First-principles data

r²SCAN ΔSCF on r²SCAN+rVV10 geometries gives an F atom (in F5W; bonded to W; 1.9 Å above the adsorbate-free surface's top heavy atom; one of 2 alike) of the adsorbed product of the step WF6 → WF5* + F* on bare monoclinic HfO2(-111) (coverage 0.76 per nm²) (remark: its lab check passed, but had no case like this; the product may have lower forms; less sure, as electrons probably drifted into a level that the hole pulls down) a F 1s BE (vs. E_vac of the adsorbate-free surface, one-point calibration to experiment) of 690.57 eV. PBEsol ΔSCF on HSE06 geometries predicts that an added F atom (bonded to 2 In at 2.25 to 2.37 Å with an angle of 102°; 1.9 Å into the amorphous InGaZnO4 from the interface) at an O vacancy with added F (charge +1; 1.9 Å into the amorphous InGaZnO4 from the interface) in a stack of amorphous SiO₂ on an amorphous InGaZnO₄ substrate (structural model 2) (remark: atoms' shifts narrowly missed their lab check; one small model of the interface) has a F 1s core-level binding energy referenced to the a-InGaZnO₄ VBM (calibrated against one experimental line) of 683.46 eV. HSE06 ΔSCF on r²SCAN+rVV10 geometries predicts that an F atom (bonded to 2 In of the surface) of reacted ClF3 (split into Cl (on As and In), F (on Ga), F (on In) and F (on Ga and In)) on bare In₀.₅Ga₀.₅As(110) surface (surface coverage 0.69 nm⁻²) (remark: its lab check passed, but had no case like this; the alloy is an ordered stand-in; other products may be lower) has a F 1s BE (vs. E_vac of the adsorbate-free surface, one-point calibration to experiment) of 688.85 eV. r²SCAN ΔSCF on r²SCAN+rVV10 geometries gives an F atom (in F5Mo; bonded to Mo; F-Mo 1.83 Å) of reacted MoF6 (split into F5MoO (with O from the slab, on Zn) and F (on Zn)) on clean wurtzite ZnO(101̄0) (surface coverage 0.75 nm⁻²) (remark: its lab check passed, but had no case like this; other products may be lower; less sure, as electrons probably drifted into a level that the hole pulls down) a F 1s BE (vs. E_vac of the adsorbate-free surface, one-point calibration to experiment) of 691.01 eV. PBEsol ΔSCF on r²SCAN+rVV10 geometries predicts that a surface F atom (bonded to Si, and to Zr of the adsorbate; level with the adsorbate-free surface's top heavy atom; one of 2 alike) beside intact adsorbed ZrCl4 on F-terminated Si(100)-(2×1) (one F per dimer atom) (surface coverage 0.85 nm⁻²) (remark: its lab check passed, but had no case like this; at best metastable, as a reacted form is lower) has a F 1s BE (vs. E_vac of the adsorbate-free surface, one-point calibration to experiment) of 691.91 eV. r²SCAN ΔSCF on r²SCAN+rVV10 geometries predicts that an F atom (bonded to Mo; F-Mo 1.84 Å; one of 2 alike) of intact adsorbed MoF6 on hydroxylated (001) surface of anatase TiO₂ with 4.7 terminal OH groups per nm² (surface coverage 0.78 nm⁻²) (remark: its lab check passed, but had no case like this; the real surface's full reconstruction is left out; at best metastable, as a reacted form is lower; less sure, as electrons probably drifted into a level that the hole pulls down) has a F 1s BE (vs. E_vac of the adsorbate-free surface, one-point calibration to experiment) of 690.47 eV. PBEsol ΔSCF on r²SCAN+rVV10 geometries predicts that an F atom (bonded to W, and to W of the surface; one of 3 alike) of intact adsorbed WF6 on clean W(110) surface (surface coverage 0.88 nm⁻²) (remark: its lab check passed, but had no case like this; at best metastable, as a reacted form is lower) has a F 1s BE (vs. EF, one-point calibration to experiment) of 684.97 eV.